DFT results

[DFT (r2SCAN)] low-density a-InGaZnO4 model with ρ = 4.75 g·cm⁻³, Zn atom (bonded to 4 O at 1.91 to 2.06 Å), quenched structure 5, no defects (remark: such values missed their lab check; a learned potential made the glass): zinc-67 quadrupolar coupling C_Q = -18.9 MHz, asymmetry parameter of the nuclear quadrupole interaction = 0.63